Calculated properties

* V_In with added H near the a-Al2O3/a-In3GaZn2O8 interface, 2.3 Å deep in a-In3GaZn2O8, measured from interface 1: HSE06 (remark: one site in one model; includes a wider rearrangement of the stack; the defect moves or rebonds away from this site; not checked against measurements) binding energy (positive if bound) relative to interstitial H 5.3 Å into the amorphous In3GaZn2O8, Fermi level at the CBM of amorphous In3GaZn2O8 1.13 eV